Computed values

crystal  symmetry  system  theory  remark  result  expt.
PdTeSe  P3m1, trigonal  point defect Pd(Se)^0, 27-atom cell  DFT (PBE)  -  N(E) within ~0.4 eV of E_F 0.447 states/eV per atom  -
Bi2Sb4Te9  C2/m, monoclinic  -  PBE+D3(BJ)  -  cell volume per atom 32 Å³/atom  -
PtIr3  P63/mmc, hexagonal  (0001)-oriented surface, 6.7 Å film  DFT (PBEsol)  -  N(E) within ~0.2 eV of E_F 1.594 states/eV per atom  -
B4 magnesium selenide  -  (11-20)-oriented surface, 4.2 Å film  r2SCAN meta-GGA  -  mean NN distance 2.495 Å; slab thickness d between the centres of the outermost atoms 2.405 Å; minimum interatomic distance 2.495 Å  -
TiSiN2O  Cc, monoclinic  (0 1 0)-oriented surface, 8.7 Å film  DFT (PBEsol)  -  mean NN distance 1.701 Å; slab thickness d between the centres of the outermost atoms 8.364 Å; minimum interatomic distance 1.623 Å  -
BiSbS3  R3m, rhombohedral  2D slab, 3 layers  PBE+D3  doubtful  ionization energy 5.7 eV  -
SrBaF4  Pmn21, orthorhombic  -  DFT (PBE)  -  length of lattice vector a 4.018 Å; unit-cell parameter b 6.631 Å; unit-cell edge length c 7.761 Å  -
Sn3S2Se4  R3, rhombohedral  2D slab, 2 layers  HSE06@PBE  doubtful  ionization energy 6.7 eV  -
cubic cadmium selenide  F-43m, cubic  -  MS2  doubtful: it includes the strain energy of another functional's geometry  E_form -0.6 eV atom⁻¹  CdSe (α, P63mc): formation enthalpy -143.1 kJ/mol (298.15 K, selected value from second and third law evaluations, vapour pressure and EMF)
ZrTaS4  P2/m  -  DFT (PBE)  -  N(E) within ~0.2 eV of E_F 0.344 states/eV per atom  -
SnSi3  Fmm2, orthorhombic  (0 1 0)-oriented surface, 4.8 Å film, hydrogen-capped  DFT (PBE)  -  ionization energy 5.0 eV  -
TaLi4KO5  P-1, triclinic  -  HSE06 hybrid DFT  -  computed E_gap 6.2 eV  -